Computed values

Formula	Symmetry	System	Method	Remark	Result
hexagonal ScBC	P6$_3$/mmc	-	r²SCAN	-	mean density of states in a window of roughly ±0.4 eV centred on E$_F$ 0.137 states/eV per atom
B20 RuSi	-	As atom occupying a Si lattice site, 1 in 16	GGA-PBEsol	-	substitutional energy 1.40 eV
NiCuSb2	P-3m1	(10-10) surface, 3.5 Å film	AM05	-	surface formation energy 0.79 J/m²
orthorhombic AuGa	Pnma	Si atom occupying a Ga lattice site, 6.25% Si	PW91	doubtful: the k-mesh, or the interpolation on it, may be too coarse	mean density of states in a window of roughly ±0.4 eV centred on E$_F$ 0.302 states/eV per atom
monoclinic HfSSe	Cm	-	r²SCAN	-	direction-averaged hole mass m$_h$ (harmonic mean) 0.594 m₀
rhombohedral AlGaO$_3$	R3c	neutral missing Al atom, 40-atom cell	GGA-PBE	doubtful	net spin magnetisation per cell 3 μB; highest spin moment of any atom 0.374 μB
Ti6CN5	C2/m	-	GFN1-xTB (tight binding)	-	VRH shear modulus G 109.4 GPa; Young's modulus (Voigt–Reuss–Hill average) 285.1 GPa; Voigt-Reuss-Hill Poisson ratio ν$_{VRH}$ 0.303
orthorhombic ordered W$_{0.75}$Mo$_{0.25}$O$_2$	Imm2	-	PBE+D3(BJ)	-	average electron effective mass 0.65 m₀
cubic ordered In$_{0.25}$Ga$_{0.75}$Sb	P$\bar{4}$3m	neutral Sb antisite on the Ga site, 32-atom cell, from the pure elements	GGA-PBEsol	-	defect formation energy 1.57 eV
tetragonal LaCoSi	P4/nmm	neutral Co antisite on the Si site, 24-atom cell	GGA-PBEsol	-	average outward relaxation of the first-neighbor shell around the defect -0.051 Å; maximum host-atom displacement Δr$_{max}$ 0.093 Å
monoclinic ordered Sc$_{0.5}$In$_{0.25}$Ga$_{0.125}$Al$_{0.125}$N	Cm	-	GGA-PBEsol	-	V/N 11.0 Å^3/atom
B1 LiCl	-	(001) facet, 15.4 Å film	GGA-PBEsol	doubtful	mean nearest-neighbour distance 2.505 Å; slab thickness d between the centres of the outermost atoms 12.84 Å; smallest interatomic separation 2.439 Å
tetragonal LaRhGe$_3$	I4mm	(100) facet, 6.7 Å film	optB88-vdW	-	mean density of states in a window of roughly ±0.2 eV centred on E$_F$ 0.367 states/eV per atom
MnP-type PtGe	Pnma	(010) surface, 5.6 Å film	GGA-PBEsol	-	mean density of states in a window of roughly ±0.4 eV centred on E$_F$ 0.473 states/eV per atom
rhombohedral InScO$_3$	R3c	-	GGA-PBEsol	-	VRH shear modulus G 70.69 GPa; Young's modulus (Voigt–Reuss–Hill average) 187.0 GPa; elastic constant C$_{11}$ 294.8 GPa; elastic constant C$_{12}$ 154.0 GPa; elastic constant C$_{13}$ 118.7 GPa; elastic constant C$_{33}$ 230.0 GPa
tetragonal WReO$_6$	P4/mmm	neutral Re antisite on the W site, 32-atom cell	GGA-PBE	-	mean density of states in a window of roughly ±0.4 eV centred on E$_F$ 0.202 states/eV per atom